Simulation summary

Task: estimate the r2SCAN result for PdNiGeSi [Pm] (+1.6% axial strain in the [100] direction) (remark: doubtful: the k-mesh, or the interpolation on it, may be too coarse).
Answer: strain energy E_s 1.217 meV atom⁻¹ and tension-positive uniaxial stress 0.712 GPa

Q: What does LDA give for SnGe₃Si₂N₈ [Pm] (biaxially strained by +0.5% in the (001) plane)?
A: The strain energy E_s is 0.544 meV atom⁻¹ and the average in-plane stress (tensile positive) is 1.498 GPa.

Q: What does PBEsol give for Sn3SiO8 [R-3] (-0.5% biaxial strain in the (0001) plane)?
A: The strain energy E_s is 0.995 meV atom⁻¹ and the average in-plane stress (tensile positive) is -2.721 GPa.

Q: What does rigid-ion Morse (force field) give for ScAlO₃ [R32] (biaxially strained by +2% in the (0001) plane)?
A: The strain energy E_s is 10.78 meV atom⁻¹ and the average in-plane stress (tensile positive) is 8.375 GPa.

Q: What does MACE-MPA-0 (machine-learned potential) give for ordered Si₀.₂₅Ge₀.₇₅O₂ [Immm] (biaxially strained by +3% in the (001) plane)?
A: The strain energy E_s is 31.26 meV atom⁻¹ and the average in-plane stress (tensile positive) is 16.89 GPa.

Q: What does PET-MAD-S 1.6 (machine-learned potential) give for TaNbCN [P3m1] (+2.4% equibiaxial strain in (0001), other strain components zero)?
A: The strain energy E_s is 24.32 meV atom⁻¹ and the average in-plane stress (tensile positive) is 14.27 GPa.

Task: estimate the rigid-ion Morse (force field) result for Ca₂SiO₄ [P2₁/c] (-4.5% axial strain in the [100] direction).
Answer: strain energy E_s 10.04 meV atom⁻¹ and tension-positive uniaxial stress -4.774 GPa

Q: What does EAM (force field) give for CoPdNi [P3m1] (+3% equibiaxial strain in (112̄0), other strain components zero)?
A: The strain energy E_s is 24.18 meV atom⁻¹ and the average in-plane stress (tensile positive) is 9.756 GPa.

Task: estimate the Stillinger-Weber (force field) result for CdZn7S8 [P3m1] (+5.4% shear strain between [0001] and [1-100]).
Answer: strain energy E_s 4.680 meV atom⁻¹ and stress in shear 1.458 GPa

Task: estimate the GFN1-xTB (tight binding) result for ZrTi₅N₆ [C2/m] (+1.5% axial strain in the [100] direction).
Answer: strain energy E_s 2.073 meV atom⁻¹ and tension-positive uniaxial stress 4.163 GPa

Task: estimate the PBEsol result for HfZrTi2O8 [Cm] (+2.25% shear strain between [010] and [100]).
Answer: strain energy E_s 0.728 meV atom⁻¹ and stress in shear 0.803 GPa

Task: estimate the PET-OMat-S (machine-learned potential) result for ferroelectric CsH₂PO₄ (-2.4% equibiaxial strain in (001), other strain components zero).
Answer: strain energy E_s 3.890 meV atom⁻¹ and average in-plane stress (tensile positive) -1.793 GPa

Task: estimate the MACE-MPA-0 (machine-learned potential) result for NaCoF₄ [Cmmm] (-1.5% equibiaxial strain in (001), other strain components zero).
Answer: strain energy E_s 1.650 meV atom⁻¹ and average in-plane stress (tensile positive) -1.308 GPa

Q: What does PET-OMat-S (machine-learned potential) give for ordered Ta₀.₈Nb₀.₂C [I4/mmm] ([001]–[110] shear strain: +3.6%)?
A: The strain energy E_s is 6.210 meV atom⁻¹ and the stress in shear is 5.025 GPa.

Q: What does MACE-MPA-0 (machine-learned potential) give for ordered TaAs₀.₅P₀.₅ [Imm2] (+4.5% axial strain in the [010] direction)?
A: The strain energy E_s is 27.10 meV atom⁻¹ and the tension-positive uniaxial stress is 11.89 GPa.

Q: What does MACE-MPA-0 (machine-learned potential) give for Sn₃GeSi₂N₈ [Pm] (biaxially strained by +2.4% in the (001) plane)?
A: The strain energy E_s is 10.27 meV atom⁻¹ and the average in-plane stress (tensile positive) is 4.874 GPa.

Q: What does SevenNet-l3i5 (machine-learned potential) give for Co₃NiSi₈ [Pmmm] (+1% axial strain in the [001] direction)?
A: The strain energy E_s is 0.467 meV atom⁻¹ and the tension-positive uniaxial stress is 1.195 GPa.

Q: What does TPSS give for Ga₂Al₂Sb₃P [P3m1] (biaxially strained by -1.5% in the (0001) plane) (remark: doubtful: it includes the strain energy of another functional's geometry)?
A: The strain energy E_s is 9.686 meV atom⁻¹.

Task: estimate the PBE+D3(BJ) result for 1T-HfS2 [P-3m1] (+2% biaxial strain in the (0001) plane, other dimensions held).
Answer: strain energy E_s 8.628 meV atom⁻¹ and average in-plane stress (tensile positive) 3.210 GPa

Q: What does revTPSS give for TaIrAl₂ [I4̄m2] (+2.4% axial strain in the [110] direction) (remark: doubtful: it includes the strain energy of another functional's geometry)?
A: The strain energy E_s is 6.592 meV atom⁻¹.

Q: What does MACE-MPA-0 (machine-learned potential) give for InSe [I4/mcm] (-3% uniaxial strain along [001], other dimensions held)?
A: The strain energy E_s is 5.847 meV atom⁻¹ and the tension-positive uniaxial stress is -2.148 GPa.

Task: estimate the MACE-MPA-0 (machine-learned potential) result for a sheet of Bi2Te2Se (+1.6% biaxial strain in its plane).
Answer: strain energy E_s 3.537 meV atom⁻¹ and mean in-plane 2D stress (positive = tensile) 1.043 N/m

Q: What does PET-MAD-S 1.6 (machine-learned potential) give for Sn [P63/mmc] (+1.6% biaxial strain in the (11-20) plane, other dimensions held)?
A: The strain energy E_s is 4.971 meV atom⁻¹ and the average in-plane stress (tensile positive) is 1.341 GPa.

Q: What does PET-OMat-S (machine-learned potential) give for a sheet of MoReSe4 (+0.75% biaxial strain in its plane)?
A: The strain energy E_s is 1.014 meV atom⁻¹ and the mean in-plane 2D stress (positive = tensile) is 0.689 N/m.

Task: estimate the PBEsol result for TiMo₃Al₂C₂ [P3m1] (+2% axial strain in the [0001] direction).
Answer: strain energy E_s 4.292 meV atom⁻¹ and tension-positive uniaxial stress 5.231 GPa

Q: What does LDA give for shandite (Ni₃Pb₂S₂) (biaxially strained by +3% in the (0001) plane) (remark: doubtful)?
A: The strain energy E_s is 12.64 meV atom⁻¹.

Q: What does PBE give for LaCeBr6 [P-6] (+1.5% uniaxial strain along [0001]) (remark: doubtful)?
A: The strain energy E_s is 0.505 meV atom⁻¹.

Task: estimate the PET-MAD-S 1.6+D3(BJ) (machine-learned potential) result for In4GaPSb4 [Cm] (-1% biaxial strain in the (010) plane).
Answer: strain energy E_s 1.903 meV atom⁻¹ and average in-plane stress (tensile positive) -0.974 GPa

Task: estimate the PBE result for Co₃RhAl₄ [Im3̄m] (biaxially strained by -2.25% in the (110) plane) (remark: doubtful).
Answer: strain energy E_s 16.23 meV atom⁻¹

Task: estimate the PET-MAD-S 1.6 (machine-learned potential) result for Ti₄W₃IrSi₈ [Pm] (+3% axial strain in the [010] direction) (remark: doubtful: it relaxed to a cell whose proportions differ from the given one's by over 8%).
Answer: strain energy E_s 2.378 meV atom⁻¹ and tension-positive uniaxial stress 1.637 GPa

Q: What does PBE give for TiSiO₄ [Pmma] (+2.25% equibiaxial strain in (001), other strain components zero)?
A: The strain energy E_s is 14.50 meV atom⁻¹ and the average in-plane stress (tensile positive) is 4.849 GPa.

Task: estimate the MACE-MPA-0 (machine-learned potential) result for Sr₂HfTiO₆ [Amm2] ([001]–[100] shear strain: +1.5%).
Answer: strain energy E_s 0.732 meV atom⁻¹ and stress in shear 1.167 GPa